Computed values

Experimentally, KTa0.5Nb0.5O3 (alloy) has a band gap of 3.6 eV. We ran PBE on K2 Nb1 O6 Ta1 (space group #225) and found that its computed E<sub>g</sub> is 1.88 eV. We ran HSE06@PBE on Cd1 Hg1 Mg2 Te4 (space group #8) ((010) in-plane biaxial strain of +1%) and found that its computed E<sub>g</sub> is 1.52 eV. When H1 O1 Y1 (fcc) is measured, the optical gap is 3.6 eV (film, direct allowed transitions, approximate value). When H1 O1 Y1 (space group #70) is calculated with HSE06, the computed E<sub>g</sub> is 3.35 eV. Experiment gives Te (P3121) a band gap of 0.33 eV (298 K). When tellurium-I is calculated with GW (G0W0 from PBEsol), the computed E<sub>g</sub> is 0.44 eV. When ordered Mg<sub>0.375</sub>Zn<sub>0.625</sub>S (space group #6) is calculated with r2SCAN, the computed E<sub>g</sub> is 2.97 eV. When La2 Mg1 O6 Si1 (space group #123) is calculated with HSE06@PBE, the computed E<sub>g</sub> is 4.82 eV. When Mg0.5Zn0.5O (alloy) is measured, the band gap is 4.5 eV (film, metastable solid solution). When ordered Mg<sub>0.5</sub>Zn<sub>0.5</sub>O (space group #31) (uniaxial [001] strain of -2.4%, laterally clamped) is calculated with HSE06, the computed E<sub>g</sub> is 3.44 eV. We ran rVV10 on Ge2 Sb1 Te5 Y1 (space group #156) (at the lattice parameters of ScGe<sub>2</sub>SbTe<sub>5</sub>) and found that its computed E<sub>g</sub> is 0.50 eV.